Calculated properties

diffusion of the interstitial F along the Σ5 (310)[001] symmetric tilt grain boundary in fluorite NiSi2; r²SCAN (remark: not checked against measurements); ΔE$_{seg}$ (reference: same defect in bulk NiSi$_2$, negative = segregation favored): -2.40 eV